Simulation summary

Ba2HgO2Br2 [C2/m], Te at the Br position, substitution level 1/8 by optPBE-vdW (remark: doubtful: it includes the strain energy of another functional's geometry) -> ΔE_sub 3.07 eV
Hf2Ge [I4/mcm], Cr at the Hf position, substitution level 1/16 by PBEsol+DMFT -> max. long-lived d moment (PM state) 1.809 μB, largest equal-time local magnetic moment of any d shell 2.850 μB
ErV8B6 [Pm], well-separated dopants by SevenNet-0 (machine-learned potential) -> E(pair) − E(isolated defects) 0.124 eV
ScCuZnAl [F-43m], Mn at the Sc position, substitution level 1/8 by r2SCAN meta-GGA (remark: doubtful: it includes the strain energy of another functional's geometry) -> ΔE_sub 1.39 eV
CsUAgSe3 [Cmcm], (110) facet, 8.1 Å thick by r2SCAN meta-GGA -> largest local magnetic moment (spin contribution) 1.958 μB
Ta2TiO6 [P4_2/mnm] by PBEsol+DMFT -> max. long-lived d moment (PM state) 1.772 μB, largest equal-time local magnetic moment of any d shell 1.998 μB
Sn2AgAu3In2Bi2 [P3m1] by HSE06 hybrid DFT -> density of electronic states g(E) within roughly 0.4 eV on either side of the Fermi level 0.340 states/eV per atom
InClBr2 [P1], sheet, 2 layers by r²SCAN+D3(BJ) -> cleavage energy 0.18 J/m^2
Sc2Co4MgZn [Amm2] by DFT (PBEsol) -> bulk modulus B 135 GPa
Au6Ag5Ge [C2/m], (010) facet, 13.0 Å thick by HSE06 hybrid DFT (remark: doubtful: it includes the strain energy of another functional's geometry) -> surface energy 0.92 J/m^2
ordered GaAs0.4Sb0.6 [I-4m2] by r2SCAN meta-GGA -> unit-cell edge length a 4.210 angstrom, c-axis lattice parameter 29.70 angstrom
Ga4TeSe3 [Pmn21], Br substituting for Te, 1 in 4 by rVV10 (remark: doubtful) -> ΔE_sub -0.26 eV
LiTl2GaF6 [P-3m1], (11-20) facet, 5.9 Å thick by HSEsol (remark: doubtful: it includes the strain energy of another functional's geometry) -> surface energy 0.07 J/m^2
K2NaZnF6 [I4/m], Sr at the K position, substitution level 1/6 by HSE06 hybrid DFT -> density of electronic states g(E) within roughly 0.4 eV on either side of the Fermi level 0.374 states/eV per atom
NiAu4 [I4/m] by EAM (force field) (remark: without LO-TO splitting) -> maximum zone-center phonon frequency (no LO-TO splitting) 146 cm^-1
Fe8Al2Si [C2/m], (001) facet, 5.3 Å thick by SevenNet-0 (machine-learned potential) -> surface energy 2.29 J/m^2
Sr3IrO6 [P2_1/c] by r2SCAN meta-GGA (remark: not the ground state) -> unit-cell edge length a 5.816 angstrom, length of lattice vector b 6.056 angstrom, c-axis lattice parameter 10.13 angstrom
YAg3Pd8Bi4 [I4/mmm] by MS0 -> density of electronic states g(E) within roughly 0.4 eV on either side of the Fermi level 0.427 states/eV per atom
ordered Hf0.5Ti0.5Ge2 [Amm2], (010) facet, 7.4 Å thick by r2SCAN meta-GGA (remark: doubtful: it includes the strain energy of another functional's geometry) -> surface energy 1.64 J/m^2
Fe3Co2PtNi6 [Pmm2], neutral antisite Ni on the Fe sublattice (next to 2 Co and 10 Ni), vs. pure elements, 48 atoms/cell by SevenNet-0 (machine-learned potential) -> formation energy 0.24 eV
ordered HfSn0.5Ge0.5O4 [P2/m], neutral antisite Ge on the Hf sublattice, vs. pure elements, 24 atoms/cell by r2SCAN meta-GGA (remark: doubtful) -> formation energy 6.40 eV
ScAg3Al2 [P63/mmc], neutral C interstitial, 36-atom cell by r2SCAN meta-GGA -> largest host-atom relaxation distance 0.361 angstrom
FeAuZn [P4/nmm], (001) facet, 9.5 Å thick by DFT (PBEsol) -> WF 4.93 eV
Pd6MgIn [Cmmm] by vdW-DF3-opt2 -> ΔEf -0.46 eV/atom